First-principles data

Calculations on Ta2Nb4AsP5 in Cm (-2% uniaxial strain along [010]) with DFT-r2SCAN yield a computed Eg of 0.0 eV. With rev-vdW-DF2, we obtain for HfZrNbSe6 in P3m1 a computed Eg of 0.0 eV. Calculations on the indium gallium aluminum nitride InGaAl2N4 in P3m1 with DFT (LDA) yield a computed Eg of 1.2 eV. Calculations on WZ aluminum arsenide with revPBE yield a computed Eg of 1.7 eV. Experiment gives AlAs (F-43m) a band gap of 2.16 eV (298 K). With r2SCAN+D4, we obtain for the cesium potassium sulfide CsKS in F-43m a computed Eg of 2.4 eV. With MS2, we obtain for InGaAlSb3 in P3m1 (+2% uniaxial strain along [1-100], other dimensions held) a computed Eg of 0.0 eV. Calculations on SrTiO3 (strontium titanate) in P4mm (+1.6% biaxial strain in the (001) plane) with revPBE yield a computed Eg of 1.8 eV. In experiments on unstrained SrTiO3 (cubic perovskite, Pm-3m), the band gap is 3.2 eV. With DFT-r2SCAN, we obtain for β-MgCl2 in P-3m1 (+1% biaxial strain in the (0001) plane) a computed Eg of 6.3 eV. Measurements on unstrained MgCl2 (R-3m) find a band gap of 9.2 eV. Calculations on GePbCSn in Pmm2 with r2SCAN+rVV10 yield a computed Eg of 0.0 eV. With RPBE, we obtain for Na3OI in Pm-3m (+1.2% biaxial strain in the (001) plane) a computed Eg of 1.9 eV. Calculations on 1T-tin diselenide in P-3m1 with DFT-HSE06 yield a computed Eg of 0.9 eV. Experiment gives SnSe2 (P-3m1) a band gap of 1.02 eV. With PBE0@PBE, we obtain for Cd4S3Te in Amm2 a computed Eg of 1.7 eV. Calculations on beta-yttrium disilicate (+1.5% biaxial strain in the (100) plane) with DFT-PBEsol yield a computed Eg of 4.8 eV. With DFT-PBE, we obtain for K3Li3PAs in R3m (+1.6% biaxial strain in the (0001) plane, other dimensions held) a computed Eg of 1.0 eV. Calculations on a 2D slab of CoCl2 (cobalt chloride) (-1.5% uniaxial strain along a shortest lattice vector) with HSE03 yield a computed Eg of 3.6 eV. With r2SCAN+rVV10, we obtain for Nb2CN in P3m1 (+3% biaxial strain in the (0001) plane) a computed Eg of 0.0 eV.